ordered InGaS$_{2.5}$Se$_{0.5}$ (C2, monoclinic) / rev-vdW-DF2 (remark: doubtful: it includes the strain energy of another functional's geometry) / E$_f$ -0.58 eV per atom
Zn$_4$PdPt$_2$ (I4/mmm, tetragonal) / HSE06 / E$_f$ -0.63 eV per atom
GaAuTiSc (P4mm, tetragonal) / r2SCAN / E$_f$ -0.57 eV per atom
ordered Na$_{1.75}$Li$_{0.25}$O (Imm2, orthorhombic) / HSE06 / E$_f$ -1.21 eV per atom
Ti$_3$Zr$_3$SiAs$_2$ (P$\bar{6}$2m, hexagonal) / MS-PBEl (remark: doubtful: it includes the strain energy of another functional's geometry) / E$_f$ -0.99 eV per atom
Pb4SnSe2Te3 (R3m) / MACE-MPA-0 (machine-learned potential) / E$_f$ -0.46 eV per atom
Ti3NbN4 (I4/mmm) / r2SCAN / E$_f$ -1.74 eV per atom
ordered HfI$_{0.5}$Cl$_{0.5}$Br$_2$ (Pm, monoclinic) / rev-vdW-DF2 / E$_f$ -1.60 eV per atom
NaAgS (P-6m2) / r2SCAN / E$_f$ -0.66 eV per atom
Pd$_2$ScY (Fm$\bar{3}$m, cubic) / SCAN / E$_f$ -0.97 eV per atom
ordered Rb$_{0.5}$K$_{0.5}$Br (Fm$\bar{3}$m, cubic) / SOGGA / E$_f$ -1.77 eV per atom
CuAl2Se4 (P-42m) / PET-OMAD-S (machine-learned potential) / E$_f$ -0.60 eV per atom
ordered In$_{0.6}$Ga$_{0.4}$As$_{0.4}$Sb$_{0.6}$ (R3m, rhombohedral) / r2SCAN / E$_f$ -0.28 eV per atom
ordered Cd$_{0.75}$Hg$_{0.25}$S (Cmmm, orthorhombic) / HSE06 / E$_f$ -0.49 eV per atom
ordered BePbP$_{1.5}$Sb$_{0.5}$ (C2, monoclinic) / PET-OMat-S (machine-learned potential) / E$_f$ 0.02 eV per atom
VTi$_3$Si$_4$ (Pmmm, orthorhombic) / PBEsol / E$_f$ -0.55 eV per atom
AgBSe$_2$ (I$\bar{4}$2d, tetragonal) / r2SCAN+SOC / E$_f$ -0.13 eV per atom
LiAgSe (P63/mmc) / r2SCAN / E$_f$ -0.64 eV per atom
YLa$_3$C$_8$ (Immm, orthorhombic) / MACE-MPA-0 (machine-learned potential) / E$_f$ -0.24 eV per atom
IrLiK$_2$Cl$_6$ (I4/m, tetragonal) / HSE06 / E$_f$ -1.50 eV per atom
LiAt (F$\bar{4}$3m, cubic) / PBEsol / E$_f$ -1.15 eV per atom
ZnCu$_6$Pd (P4/mmm, tetragonal) / PBEsol / E$_f$ -0.08 eV per atom
MoTiS$_2$Te$_2$ (P$\bar{6}$m2, hexagonal) / r2SCAN+rVV10 / E$_f$ -0.86 eV per atom
Ga$_4$Cr (Im$\bar{3}$m, cubic) / PBEsol / E$_f$ -0.16 eV per atom
Ga$_3$AuMg$_3$Ge$_2$ (P$\bar{6}$2m, hexagonal) / r2SCAN+SOC / E$_f$ -0.24 eV per atom
Ba4Y3BiO10 (P1) / LDA (remark: doubtful: it includes the strain energy of another functional's geometry) / E$_f$ -3.09 eV per atom
TiPtS2Se2 (Cm) / vdW-DF-cx (remark: doubtful: it includes the strain energy of another functional's geometry) / E$_f$ -0.93 eV per atom
Y$_2$MgSiO$_6$ (I4/m, tetragonal) / HSE06 / E$_f$ -3.30 eV per atom
KSnP (R3m) / LDA / E$_f$ -0.42 eV per atom
SnAl$_4$ (I4/m, tetragonal) / PBEsol / E$_f$ 0.10 eV per atom
LaYInZn (F-43m) / MACE-MPA-0 (machine-learned potential) / E$_f$ -0.42 eV per atom
In$_3$Ti$_4$ (P6/mmm, hexagonal) / PBEsol / E$_f$ -0.06 eV per atom